Simulation summary

crystal  symmetry  case  theory  remark  mean density of states in a window of roughly ±0.4 eV centred on EF [states/eV per atom]
A15 Mo₃Pt  Pm3̄n  Au_{Pt}, 1 in 8  r2SCAN+rVV10  -  0.940
Ca₁₀LiIn  P1̄  -  HSE06  doubtful  0.806